Calculated properties

At the PBEsol+SOC level, intermetallic Mn2Fe3Pt2Ni3 (space group P4/mmm) (remark: doubtful) shows a magnetic moment per atom of 0.46 Bohr magnetons per atom.